Calculated properties

Q: What does WC give for the Ba-Ag-Sn compound BaAg2Sn3 (#191)?
A: The DOS near EF (about ±0.4 eV) is 0.390 states/eV per atom.

Q: What does r²SCAN give for a neutral Al vacancy defect (site 3 of 3) in Ag-Al compound AgAl6 (#166) (Ag-rich limit, 28-atom supercell) (remark: doubtful)?
A: The formation energy E_f is 0.92 eV.

Task: estimate the vdW-DF2 result for the (110) surface of TiTaNbRu3 (P4mm) (6.5 Å film) (remark: doubtful: it includes the strain energy of another functional's geometry).
Answer: surface energy per unit area 1.88 J m-2

Task: estimate the PBEsol result for In2SbSe(110) (#123) (11.9 Å thin film).
Answer: computed energy gap 0.00 eV

Task: estimate the SCAN+rVV10 result for Mn substituting for Ru in B20 RuGe (P213) (1 in 16) (remark: doubtful: the moment doesn't fit the electron count, so bands are partly filled on this k-mesh).
Answer: computed HOMO-LUMO gap 0.000 eV

Q: What does r²SCAN give for Hf6CN5 (#12) (remark: doubtful: it includes the strain energy of another functional's geometry)?
A: The enthalpy of formation is -1.89 eV per atom.

Task: estimate the PBEsol result for Ga incorporated on the Sn sublattice (5-fold site) in Ba-Pd-Au-Sn compound Ba2Pd4AuSn3 (#21) (1 out of 9).
Answer: DOS near EF (about ±0.4 eV) 0.534 states/eV per atom

Task: estimate the HSE06 result for a neutral O vacancy (3-fold site) in NaNiAsO4 (P-1) (42-atom cell).
Answer: computed maximum bandgap in the neighbourhood of the Fermi energy 3.461 eV, computed HOMO-LUMO gap 3.461 eV, net magnetic moment of the simulation cell (spin only) 12 Bohr magnetons and maximum local spin moment 1.750 Bohr magnetons

Task: estimate the HSE06 result for C incorporated on the Ga sublattice (5-fold site) in Ga2GeO5 (#58) (1 out of 8) (remark: doubtful: it includes the strain energy of another functional's geometry).
Answer: ΔE_sub 6.30 eV

Task: estimate the PBEsol result for a neutral Cu vacancy defect (site 4 of 7) in Pd-Cu compound Pd2Cu13 (#2) (Cu-rich limit, 30-atom supercell).
Answer: formation energy E_f 1.28 eV

Q: What does PBEsol give for cesium palladium selenide (Cs2PdSe2) (#55)?
A: The εs is 10.7.

Q: What does MS-B86bl give for a neutral native Li interstitial in rubidium lithium mercury fluoride (RbLiHgF6) (#149) (supercell size: 27 atoms, reference: pure elements) (remark: doubtful: it includes the strain energy of another functional's geometry)?
A: The formation energy E_f is -5.76 eV.